GLLB-SC run on ordered MoTe0.75S1.25 (space group Cm), ε_biax = -1% in the (100) plane finished: m_e* = 0.57 m_0